Computed values

## LiBiP4O12 [C2/c]
HSE results
net spin moment: 0.00 Bohr magnetons per atom

## triclinic Hf11N12 [P-1]
r2SCAN+rVV10 results
net spin moment: 0.00 Bohr magnetons per atom